Compound & Case & Theory & Remark & Length of the new Ge-Ge bond in the product [Å] & Length of the new Cl-Si bond in the product [Å] \\
\hline
Si$_{0.5}$Ge$_{0.5}$(100)(2×1) at 1 ML Cl coverage (one Cl on each dimer atom) & reaction GeCl4 → GeCl3* + Cl* (opening one of the surface's Si-Ge bonds), 1.22 nm² periodic slab model & r2SCAN+rVV10 & one random arrangement of the alloy & 2.52 & 2.07 \\